| formula | case | functional | maximum restoring force on the Co atom [eV/Å] | height of the Co atom above its initial position when the force peaks [Å] | trajectory angle to the surface normal upon detachment of the cobalt [degrees] | lateral translational energy of Co upon detachment from the surface [eV] | kinetic energy E_k of the slab as the cobalt atom comes free of the surface [eV] | greatest atomic displacement in the substrate at the instant the recoiling Co escapes [Å] |
|---|---|---|---|---|---|---|---|---|
| bare Co(0001) | recoil ejection of Co from the surface, kick 25° from the outward normal at a random open azimuth to the Co atom, which has 9 Co-Co bonds to the surface and is outermost, 0.63 nm² cell at 0 K, one trajectory after a recoil of 7.9 eV | r2SCAN molecular dynamics | 2.07 | 2.33 | 63 | 1.15 | 0.25 | 0.29 |